Simulation summary

We ran HSE06-D3(BJ)//r²SCAN+rVV10 on a full inhibitor layer of (dimethylamino)trimethylsilane (bound by SiMe3(NMe2) + H* → SiC3H9* + C2H7N) on hydroxylated α-cristobalite SiO2(101) (4.9 single silanols/nm²) (1.63 nm² periodic slab, molecular surface concentration 2.5 nm⁻²) (remark: r2SCAN+rVV10 missed its lab check on layers' densities and losses) and found that its average ΔE of reaction per molecule is -1.06 eV and its reaction energy of putting back the most weakly held molecule is -1.02 eV.
When a Zn atom (neighbours O at 1.91, 1.95, 1.98 and 2.02 Å; H at 1.76 Å; nearest metal Zn at 2.89 Å; 1.76 Å from the defect) at interstitial H (charge 0; as H on metal; nearest metals Zn at 1.8 Å, Zn at 2.4 Å, Ga at 2.4 Å, In at 2.5 Å and In at 2.9 Å) in InGaZnO4 in the amorphous phase is calculated with LAK on r²SCAN geometries (remark: a learned potential made the glass; this form is never the stable one in HSE06), the l = 0 component of the spin population in the atom's PAW augmentation sphere is -0.014 electrons, the p-projected spin density integrated over the atomic PAW sphere is -0.010 electrons and the d component of the site-projected spin magnetisation (PAW sphere) is 0.091 electrons.